DFT results

Task: estimate the r²SCAN result for I_i in tantalum carbide (TaC) [#225] (I_C plus the kicked-out C atom, p_I2 = 1 bar, competing compounds not considered) (remark: not checked against measurements; the small cell strains the interstitial, raising its energy).
Answer: log₁₀ c_eq (dissolved I atoms per host atom, T = 100 °C) -197.1, log₁₀ c_eq (dissolved I atoms per host atom, T = 400 °C) -111.3 and log₁₀ c_eq (dissolved I atoms per host atom, T = 800 °C) -71.5